First-principles data

Within LDA, SrSiO3 (Pm-3m) is found to have an E_form of -3.22 eV atom⁻¹. Experimentally, SrSiO3 (C2/c) has a formation enthalpy of -1633.9 kJ/mol (298 K).

Within EAM (force field), W2NiAl3 (R-3m) (remark: doubtful: it relaxed to a cell whose proportions differ from the given one's by over 8%) is found to have an elastic stiffness coefficient c44 of 59.28 GPa, a ν_VRH of 0.348, a polycrystalline longitudinal sound velocity of 5.274 km/s, a polycrystalline transverse sound velocity of 2.543 km/s and a θD^el of 343.1 K.